| formula | space group | case | theory | result |
|---|---|---|---|---|
| Ca6PtAg intermetallic | Amm2 | uniaxially strained by +2.25% along [010], zero transverse strain | r2SCAN meta-GGA | nearest-neighbor distance averaged over all atoms 3.083 Å; minimum distance from Ag to its nearest neighbors 3.155 Å; maximum first-shell bond length around silver 3.344 Å |
| Ga3AlN2As2 | Cm | on the lattice of Ga3AlN2P2 | r2SCAN meta-GGA | nearest-neighbor distance averaged over all atoms 2.050 Å; average of the 4 shortest interatomic distances from the As site 2.325 Å |
| calcium copper oxide (CaCuO2) | C2/m | at the lattice parameters of CaAuO2 | GGA-PBEsol | nearest-neighbor distance averaged over all atoms 2.019 Å; average distance from the Cu site to its first coordination shell 1.897 Å |
| Ta2Nb3CN4 | P3m1 | on the lattice of Ta2W3CN4 | r2SCAN meta-GGA | nearest-neighbor distance averaged over all atoms 2.188 Å; average of the 6 shortest interatomic distances from the Nb site 2.211 Å |
| barium gallium niobium oxide (Ba2GaNbO6) | I4/mmm | at the lattice parameters of Sr2GaNbO6 | HSE06 hybrid DFT | nearest-neighbor distance averaged over all atoms 2.125 Å; average of the 12 shortest interatomic distances from the Ba site 2.783 Å |
| lead platinum oxide (PbPtO4) | I41md | at the lattice parameters of SnPtO4 | HSE06 hybrid DFT | nearest-neighbor distance averaged over all atoms 1.964 Å; average of the 6 shortest interatomic distances from the Pb site 2.078 Å |
| strontium niobium tin oxide (Sr3NbSn2O9) | P-3m1 | at the lattice parameters of Ba3NbSn2O9 | r2SCAN meta-GGA | nearest-neighbor distance averaged over all atoms 2.219 Å; average of the 12 shortest interatomic distances from the Sr site 2.958 Å |
| CdHg2SeTe2 | Cm | at the lattice parameters of Hg2ZnSeTe2 | r2SCAN meta-GGA | nearest-neighbor distance averaged over all atoms 2.662 Å; average of the 4 shortest interatomic distances from the Cd site 2.721 Å |
| Rb2PdO2 | Cmc21 | on the lattice of K2PdO2 | r2SCAN meta-GGA | nearest-neighbor distance averaged over all atoms 2.280 Å; average distance from the Rb site to its first coordination shell 2.679 Å |
| niobium titanium carbide (NbTi5C6) | P-3m1 | uniaxially strained by +3% along [0001], zero transverse strain | r2SCAN meta-GGA | nearest-neighbor distance averaged over all atoms 2.193 Å; minimum distance from C to its nearest neighbors 2.181 Å; maximum first-shell bond length around carbon 2.227 Å |
| lutetium gallium nitride (Lu3GaN) | Pm-3m | at the lattice parameters of Sc3GaN | r2SCAN meta-GGA | nearest-neighbor distance averaged over all atoms 2.365 Å; average of the 2 shortest interatomic distances from the Lu site 2.184 Å |
| wurtzite ZnO | - | +5.4% shear, axes [1-100] and [11-20] | r2SCAN meta-GGA | nearest-neighbor distance averaged over all atoms 1.975 Å; minimum distance from Zn to its nearest neighbors 1.975 Å; maximum first-shell bond length around zinc 1.980 Å |
| SnBe2GeP4 | I-4 | at the lattice parameters of Be2SnSiP4 | r2SCAN meta-GGA | nearest-neighbor distance averaged over all atoms 2.221 Å; average of the 4 shortest interatomic distances from the Ge site 2.330 Å |
| SrAu2Cd intermetallic | R-3m | at the lattice parameters of SrAu2In | r2SCAN meta-GGA | nearest-neighbor distance averaged over all atoms 2.938 Å; average of the 6 shortest interatomic distances from the Cd site 2.831 Å |
| W3Hf3Ge2Si | P-62m | at the lattice parameters of Ti3W3Ge2Si | r2SCAN meta-GGA | nearest-neighbor distance averaged over all atoms 2.569 Å; average of the 13 shortest interatomic distances from the Hf site 2.897 Å |
| tin silicide (SnSi7) | Amm2 | uniaxially strained by +2.25% along [001], zero transverse strain | r2SCAN meta-GGA | nearest-neighbor distance averaged over all atoms 2.398 Å; minimum distance from Si to its nearest neighbors 2.348 Å; maximum first-shell bond length around silicon 2.553 Å |